Calculated properties

We ran r²SCAN-D4//ωB97X-D3(BJ) on the dissociative (e,2e) ionization of gas-phase HfF4(CO) to CO⁺ and neutral HfF4 (remark: not checked against measurements) and found that its minimum energy thermochemically required for the reaction at 0 K is 14.15 eV.
We ran PBE0-D3(BJ)//ωB97X-D3(BJ) on the gas-phase ion-pair formation e⁻ + GeH2I2 → GeHI2⁺ + H⁻ + e⁻ (remark: not checked against measurements) and found that its minimum energy thermochemically required for the reaction at 0 K is 10.11 eV.
We ran RPBE//rev-vdW-DF2 on the reaction H2* + I* → HI* + H* on Si-terminated TaSi2(10-12) (remark: the surface itself rearranges) and found that its activation energy Ea (reference: reactants adsorbed separately) is 1.32 eV.
We ran DFT-r2SCAN on a Cr-for-Ti substitution (Cr_Ti) in tetragonal perovskite TiPbO3 and found that its number of unpaired electrons (q = +2) is 0.0, its number of unpaired electrons (q = +1) is 1, its number of unpaired electrons (q = 0) is 2, its number of unpaired electrons (q = -1) is 3, its μ_Cr in the PAW sphere at defect charge state q = +1 is 1.01 Bohr magnetons and its μ_Cr in the PAW sphere at defect charge state q = 0 is 1.83 Bohr magnetons.
When gaseous Mo(PhEt)(CO) (name: carbonyl(ethylbenzene)molybdenum) is calculated with r²SCAN-D4//ωB97X-D3(BJ) (remark: not checked against measurements), the vertical ionisation energy (VIE) is 6.42 eV, the adiabatic ionization energy is 6.26 eV, the vertical EA is 0.64 eV, the adiabatic electron affinity (EA_a) is 0.87 eV and the anion VDE is 1.06 eV.
When the O-site Cl dopant in amorphous InGaZnO (In/Ga/Zn = 2/2/1) (average over sites, Fermi energy at the conduction band bottom, with respect to ½Cl2 and ½O2) is calculated with DFT-HSE06 (remark: a learned potential made the glass; not checked against measurements; some of its traps are shallow in r2SCAN, and may ionise in a larger cell), the formation energy of the defect in the -1 charge state is 3.22 eV.
We ran DFT (LDA) on Hf0.5Zr0.5O2 with tungsten on 12.5% of its cation sites and charge-compensating vacancies on 6.25% of its cation sites, in the polar orthorhombic Pca2_1 phase (unstressed, one Zr14Hf12W4O64 special quasi-random structure, single-domain, long axis labelled 1, positive 3 along the polarization relative to the fluorite parent phase) (remark: not checked against measurements) and found that its piezoelectric stress coefficient e31 is -3.25 C/m², its piezoelectric stress coefficient e32 is -1.44 C/m², its piezoelectric stress coefficient e15 is -0.51 C/m² and its piezoelectric stress coefficient e24 is 0.27 C/m².
We ran rev-vdW-DF2 on the reaction CH3CNC(CH3)NC(CH2)CH2* → CH2C(CH2)NC(CH3)NCCH2* + H* on Ni-terminated δ-Ni2Si(100) (axes b < a < c) (remark: not checked against measurements) and found that its reaction energy at infinite separation of the adsorbed species is 0.08 eV.
We ran DD-r²SCAN on a C interstitial (C_i) in baddeleyite-type HfO2 (spin magnetic moments of 1 and 0 μB in charge states -3 and -4, respectively, metastable in charge state -3) (remark: one charge is never the lowest (negative U); the same atoms are lower as another defect; an unsure charge correction; such values missed their lab check) and found that its Franck–Condon energy EFC in final charge state -3, from the ground-state geometry of initial charge state -4 is 1.25 eV, its Huang–Rhys S of the final charge state -3 after a vertical transition at the geometry of charge state -4 is 45, its 1D effective phonon energy ħΩ, charge -3, -3/-4 CCD is 23 meV, its Franck–Condon energy EFC in final charge state -4, from the ground-state geometry of initial charge state -3 is 1.37 eV, its Huang–Rhys S of the final charge state -4 after a vertical transition at the geometry of charge state -3 is 47 and its 1D effective phonon energy ħΩ, charge -4, -3/-4 CCD is 25 meV.
We ran DFT (LDA) on tellurium-doped ZrO2 in the polar Pca2_1 phase, Te on 3.12% of cation sites (unstressed, one Zr31TeO64 special quasi-random structure, single-domain, long axis labelled 1, positive 3 along the polarization relative to the fluorite parent phase) (remark: not checked against measurements) and found that its C11 is 395 GPa, its C22 is 385 GPa, its C33 is 366 GPa, its C23 is 132 GPa, its C13 is 128 GPa and its C12 is 165 GPa.
We ran rev-vdW-DF2 on a single Fe adatom on a WSe2 monolayer (unreacted with the surface) (remark: the same calculation in r2SCAN+rVV10 missed its lab check) and found that its energy gain on adsorption of an isolated atom, E(slab) + E(free atom) − E(adatom/slab) is 1.54 eV.
When the aqueous equilibrium [VOF(OH)2] + HF + H2O ⇌ [VOF2(OH)(H2O)2] is calculated with ωB97M-V/SMD//B3LYP-D4 with 12 explicit outer waters plus a DLPNO-CCSD(T) correction found without them (remark: not checked against measurements, and ωB97M-V/SMD's mean absolute error on binding constants is 1.8 log units; a large T1 diagnostic; a species often fell apart among outer waters; a species may have a lower form), the log K at 25 °C is 2.5.
When an O atom (bonded to 1 Ga and 3 Zn; 2.95 Å from the defect) at an O vacancy (charge 0; the missing O was bonded to 2 Ga and 1 Zn; nearest metals Ga at 1.4 Å, Ga at 1.6 Å, Zn at 1.7 Å, Zn at 3.3 Å and Zn at 3.4 Å) in amorphous oxide of Ga and Zn in the atomic ratio 1:5 is calculated with HSE06 on r²SCAN geometries (remark: such values missed their lab check; a learned potential made the glass), the C_Q(¹⁷O) is -3.27 MHz.
We ran HSE06 ΔSCF on r²SCAN geometries on an In atom (neighbours O at 2.05, 2.11, 2.15, 2.17 and 2.21 Å; nearest metal Zn at 2.99 Å; 2.37 Å from the defect) at an O vacancy (charge +2; the missing O was bonded to 3 In and 2 Zn; nearest metals Zn at 2.2 Å, In at 2.4 Å, In at 2.4 Å, Zn at 2.4 Å and In at 2.6 Å) in amorphous In-Zn oxide (In:Zn = 1:2) (remark: not checked against measurements; a learned potential made the glass; without the cell's charged background, about 0.2 eV higher per unit of positive charge) and found that its In 3d core-level binding energy shift relative to the In average in the defect-free film is 0.23 eV.
When one impact of a neutral 50 eV Ar atom on bare Si(100), with buckled dimers (p(2×2)) (incident along the normal, aimed at a point 0.1 Å from the highest Si atom, on a line that passes 0.10 Å from Si at the top and 1.82 Å from Si 1.4 Å below the top, slab at 0 K) is calculated with r²SCAN molecular dynamics (remark: one trajectory, not a mean), the final Ek(remaining atoms) at t = 406 fs is 5.15 eV, the change in potential energy ΔU at the end of the trajectory, t = 406 fs is 15.88 eV and the energy lost to the surrounding solid (modeled as damping) by the end of the simulation at 406 fs is 27.47 eV.
We ran DFT-r2SCAN on an O atom (bonded to 2 Ga and 1 Zn; 2.70 Å from the defect) at an O vacancy holding two H (charge +2; as one H on metal and a hydroxyl; the missing O was bonded to 1 In and 2 Ga; nearest metals Ga at 2.0 Å, In at 2.0 Å, Ga at 2.5 Å, Zn at 3.5 Å and Ga at 3.5 Å) in In-Ga-Zn oxide (amorphous, 2:3:1 metal atomic ratio) (remark: such values missed their lab check; a learned potential made the glass) and found that its C_Q(¹⁷O) is 4.81 MHz and its quadrupolar asymmetry is 0.48.
We ran HSE06 (partly with r²SCAN force constants) + T-matrix and Boltzmann transport on interstitial H in 4H-SiC (P63mc) (4H polytype, charge -1, no free-carrier scattering, 1e20 defects/cm³, averaged over directions) (remark: the same calculation in r2SCAN missed its lab check on dopants that give free carriers; the defect's scattering is probably a little low) and found that its κL (300 K, massless defect, IFC perturbation only) is 290 W/mK.
We ran ωB97M-V//ωB97X-D3(BJ) on the gas-phase dissociative ionization e⁻ + Y(EtCp)2 → Y(EtCp)⁺ (rearranged) + EtCp + 2 e⁻ (remark: not checked against measurements) and found that its minimum energy thermochemically required for the reaction at 0 K is 9.36 eV.
We ran r²SCAN+rVV10 on the reaction Hf* + 4 F* → Hf vacancy + HfF4(g) at a top Hf atom (originally bonded to 6 F) on HfF4 (100) surface (cell area 1.52 nm²) (remark: not checked against measurements) and found that its desorption energy of the volatile etch product is 3.65 eV.
When a surface Ni atom (bonded to 6 Al and 4 Ni, and to C of the adsorbate; level with the adsorbate-free surface's top heavy atom; one of 2 alike) beside intact adsorbed Cr(CO)6 on clean NiAl(110) surface (adsorbed at a surface density of 1.08 × 10¹⁴ per cm²) is calculated with PBEsol ΔSCF on r²SCAN+rVV10 geometries (remark: its lab check passed, but had no case like this; at best metastable, as a reacted form is lower), the Ni 2p3/2 XPS peak position on a Fermi-referenced binding-energy scale calibrated with one measured line is 853.49 eV and the Ni 2p3/2 binding energy shift relative to the substrate peak is 0.62 eV.
We ran ωB97X-D3(BJ) on the transition state for the abstraction channel leading to AlF2 + SiCl3F in the gas-phase reaction of AlF3 with SiCl3 (along the doublet reaction coordinate) and found that its magnitude of the imaginary vibrational frequency is 131 cm-1, its Al–Si distance for the extra bond between the two reactants is 2.73 Å, its Mayer bond index of the additional Al–Si bond joining the two reactants is 0.42, its Hirshfeld charge of the first reactant fragment is -0.16 e and its net spin population on the first reactant fragment is 0.65.
We ran transition-state theory on r²SCAN+rVV10 with PBEsol's prefactor on an individual Ir atom on the (211) surface of W (remark: this method missed its lab check on barriers; the program warned about an electronic state; the slab's magnetism may be an artefact) and found that its per-path rate constant for hopping in the direction with the second-lowest barrier at 25 °C is 1.7e-14 s⁻¹, its per-path rate constant for hopping in the direction with the second-lowest barrier at 100 °C is 2.7e-09 s⁻¹, its per-path rate constant for hopping in the direction with the second-lowest barrier at 250 °C is 0.0021 s⁻¹ and its per-path rate constant for hopping in the direction with the second-lowest barrier at 400 °C is 4.0 s⁻¹.
We ran r²SCAN+rVV10 on a surface Ru atom (bonded to H, 6 Al and 4 Ru; level with the adsorbate-free surface's top heavy atom; one of 2 alike) beside reacted AsH3 (split into AsH (on Al and Ru) and 2 × H (on Ru)) on clean RuAl(110) surface (adsorbed at a surface density of 1.00 × 10¹⁴ per cm²) (remark: other products may be lower) and found that its Ru–H bond length is 1.83 Å, its Ru-Al bond length (min) is 2.55 Å, its Ru-Al bond length (max) is 2.62 Å, its smallest bond length d(Ru–Ru) is 2.96 Å and its longest Ru–Ru bond length is 3.01 Å.
We ran RPBE//rev-vdW-DF2 on CCHCHCCHC adsorbed on Ir(111) (remark: the same calculation in rev-vdW-DF2 missed its lab check) and found that its formation energy relative to CH4(g) and H2(g) is 7.81 eV.